Computed values

compound, system, method, remark, result
amorphous Ga2O3, "Ga atom (bonded to 4 O at 1.80 to 1.90 Å) (the lower in coupling of 2 such), defect-free, quenched sample 8", r2SCAN with semicore states, "such values missed their lab check; a learned potential made the glass; the sign means little, as η is near 1", C_Q(⁷¹Ga) 19.9 MHz
amorphous indium-gallium oxide (2:1 In:Ga), "Ga atom (bonded to 5 O; 3.35 Å from the defect) at an O vacancy (charge +2; the missing O was bonded to 3 In; nearest metals In at 2.3 Å, In at 2.6 Å, Ga at 2.9 Å, In at 3.3 Å and Ga at 3.4 Å)", LAK on r2SCAN geometries, "such values missed their lab check; a learned potential made the glass; the sign means little, as η is near 1", C_Q(⁷¹Ga) -12.2 MHz
amorphous In-Ga-Zn oxide (In:Ga:Zn = 2:3:1), "Ga atom (bonded to 4 O at 1.80 to 1.94 Å), defect-free, quenched sample 5", LAK on r2SCAN geometries, such values missed their lab check; a learned potential made the glass, C_Q(⁷¹Ga) 26.2 MHz
amorphous In-Ga oxide (In:Ga = 1:5), "Ga atom (bonded to 5 O; 3.62 Å from the defect) at an O vacancy holding two H (charge 0; as two H on metals; the missing O was bonded to 3 Ga; nearest metals Ga at 2.0 Å, Ga at 2.1 Å, Ga at 2.5 Å, Ga at 3.4 Å and In at 3.5 Å)", LAK on r2SCAN geometries, such values missed their lab check; a learned potential made the glass, C_Q(⁷¹Ga) 13.7 MHz
amorphous gallium-zinc oxide (5:1 Ga:Zn), "Ga atom (bonded to 5 O at 1.86 to 2.10 Å), undefected host, quenched structure no. 4", LAK on r2SCAN geometries, "such values missed their lab check; a learned potential made the glass; the sign means little, as η is near 1", C_Q(⁷¹Ga) -8.5 MHz
a-InGaZnO (In:Ga:Zn = 1:4:1), "Ga atom (bonded to 5 O; to 6 O without the defect; 2.48 Å from the defect) at an O vacancy (charge 0; the missing O was bonded to 3 Ga; nearest metals Ga at 1.5 Å, Ga at 1.7 Å, Ga at 2.5 Å, Ga at 3.3 Å and Ga at 3.5 Å)", LAK on r2SCAN geometries, such values missed their lab check; a learned potential made the glass, C_Q(⁷¹Ga) 19.6 MHz
amorphous gallium-zinc oxide (2:1 Ga:Zn), "Ga atom (bonded to 4 O; 2.91 Å from the defect) at interstitial H (charge -1; as a hydroxyl; nearest metals Ga at 2.3 Å, Zn at 2.5 Å, Ga at 2.7 Å, Zn at 2.8 Å and Ga at 2.9 Å)", r²SCAN, such values missed their lab check; a learned potential made the glass; metals trap two of the electrons, C_Q(⁷¹Ga) -10.3 MHz; asymmetry parameter η of the electric field gradient tensor 0.41
a-InGaZnO (In:Ga:Zn = 1:2:1), "Ga atom (bonded to 4 O; 3.59 Å from the defect) at an O vacancy holding one H (charge +1; as H on metal; the missing O was bonded to 1 In, 1 Ga and 1 Zn; nearest metals Zn at 2.0 Å, Ga at 2.0 Å, In at 2.9 Å, Ga at 3.1 Å and Ga at 3.2 Å)", r²SCAN, such values missed their lab check; a learned potential made the glass, C_Q(⁷¹Ga) 9.1 MHz; asymmetry parameter η of the electric field gradient tensor 0.69
amorphous Ga-Zn oxide (Ga:Zn = 1:2), "Ga atom (bonded to 5 O; to 6 O without the defect; 2.59 Å from the defect) at interstitial H (charge -1; as a hydroxyl; nearest metals Ga at 2.4 Å, Ga at 2.6 Å, Zn at 2.6 Å, Zn at 2.8 Å and Zn at 3.0 Å)", r²SCAN, "such values missed their lab check; a learned potential made the glass; metals trap two of the electrons, and in HSE06 such forms are almost never as stable as charge +1", C_Q(⁷¹Ga) 12.3 MHz; asymmetry parameter η of the electric field gradient tensor 0.08
amorphous gallium-zinc oxide (1:1 Ga:Zn), "Ga atom (bonded to 4 O; 3.52 Å from the defect) at an O vacancy (charge 0; the missing O was bonded to 2 Ga and 1 Zn; nearest metals Ga at 1.4 Å, Zn at 1.8 Å, Ga at 2.0 Å, Zn at 3.1 Å and Zn at 3.2 Å)", r²SCAN, "such values missed their lab check; a learned potential made the glass; the sign means little, as η is near 1", C_Q(⁷¹Ga) 16.5 MHz; asymmetry parameter η of the electric field gradient tensor 0.98
amorphous indium-gallium oxide (1:2 In:Ga), "Ga atom (bonded to 4 O at 1.83 to 1.85 Å), undefected host, quenched structure no. 6", r2SCAN with semicore states, such values missed their lab check; a learned potential made the glass, C_Q(⁷¹Ga) 18.5 MHz
a-InGaZnO (In:Ga:Zn = 3:2:1), "Ga atom (bonded to 5 O at 1.84 to 2.19 Å), undefected host, quenched structure no. 6", LAK on r2SCAN geometries, such values missed their lab check; a learned potential made the glass, C_Q(⁷¹Ga) -24.3 MHz